Simulation summary

According to mBEEF, a neutral strontium self-interstitial in tetragonal Se5 Sr4 Y1 in I4/m, tetragonal (30-atom supercell, referenced to the pure elements) (remark: doubtful: it includes the strain energy of another functional's geometry) has a formation energy of 5.36 eV.